DFT results

At the BLYP level, a neutral V_Ba center (14-fold site) in Ba₅Pd₂Bi in Fmmm, orthorhombic (32-site supercell) (remark: doubtful: the average over energy may be far from the value at the Fermi level itself, and can even change the other way) shows a density of states within about 0.4 eV of the Fermi energy of 0.736 states/eV per atom. According to DFT (PBEsol), a neutral V_Sb center (site 2 of 2) in Y₅ZrSb₆ in C2/m, monoclinic (36-site supercell) has a density of states within about 0.4 eV of the Fermi energy of 0.354 states/eV per atom. At the DFT (r2SCAN) level, a Hg_Zn center (14-fold site) in Cu₄Zn₈Sn in C2/m, monoclinic (substituted fraction x = 1/16) shows a density of states within about 0.4 eV of the Fermi energy of 0.283 states/eV per atom. According to r2SCAN+rVV10, Ni₂InSn₃ in P4₂/mcm, tetragonal has a density of states within about 0.4 eV of the Fermi energy of 0.331 states/eV per atom. At the HISS level, Sr₆Au₉Ag₃Al₁₀Cd₂ in P2, monoclinic (dopants on nearby sites) shows a density of states within about 0.4 eV of the Fermi energy of 0.390 states/eV per atom. At the HSEsol level, Mn2Ni3Ge in R-3m shows a density of states within about 0.4 eV of the Fermi energy of 0.345 states/eV per atom, a spin polarization near the Fermi level of -26.14 % and a maximum spin magnetic moment on a single atom of 4.262 Bohr magnetons. According to vdW-DF3-opt1, a neutral Cu vacancy (4-fold site) in SrCu7O12 in Im-3 (40-atom cell) has a density of states within about 0.4 eV of the Fermi energy of 0.671 states/eV per atom. According to hybrid DFT (HSE06), Ni₆AgCu in P-1, triclinic has a density of states within about 0.4 eV of the Fermi energy of 0.261 states/eV per atom, a spin polarization near the Fermi level of -19.77 % and a maximum spin magnetic moment on a single atom of 0.977 Bohr magnetons. According to DFT (PBEsol), an Ag_In center (site 1 of 2) in Au₄In₃Sb in I4/mmm, tetragonal (substituted fraction x = 1/12) (remark: doubtful) has a density of states within about 0.4 eV of the Fermi energy of 0.337 states/eV per atom. According to mBEEF, TiRuRhAl in F-43m, cubic has a density of states within about 0.4 eV of the Fermi energy of 0.101 states/eV per atom. At the OFR2 level, Mo substituting for Ti in TiNbSi2As2 in P4mm (1 in 4) shows a density of states within about 0.4 eV of the Fermi energy of 0.287 states/eV per atom. At the SOGGA level, a Sn_Ge center in ScGe in C2/c, monoclinic (substituted fraction x = 1/14) shows a density of states within about 0.4 eV of the Fermi energy of 0.521 states/eV per atom. According to hybrid DFT (HSE06), a neutral Rh vacancy in ScRh2NiB in P4/mmm (30-atom cell) has a density of states within about 0.4 eV of the Fermi energy of 0.152 states/eV per atom. According to hybrid DFT (HSE06), a neutral Mo vacancy (next to 8 Mo) in NbMo3 in P4/mmm (32-atom cell) has a density of states within about 0.4 eV of the Fermi energy of 0.549 states/eV per atom. According to r2SCAN+rVV10, an Au_Pt center (site 1 of 3) in Pt₅Al in Cmmm, orthorhombic (substituted fraction x = 1/30) has a density of states within about 0.4 eV of the Fermi energy of 0.670 states/eV per atom. According to vdW-DF3-opt2, ordered Si₁.₅Ge₀.₅C in Pmn2₁, orthorhombic has a density of states within about 0.4 eV of the Fermi energy of 0.117 states/eV per atom.